Sb4Te3 (R-3m): theory against experiment

Lattice constant c. In the lab it is 41.55 Å (laitakarite type). Calculations give 41.98 Å with r2SCAN+rVV10, 40.57 Å with PBEsol and 43.34 Å with r2SCAN.

Lattice constant a. Experiment gives 4.26 Å (laitakarite type). Calculations give 4.3 Å with PBEsol, 4.316 Å with r2SCAN and 4.314 Å with r2SCAN+rVV10.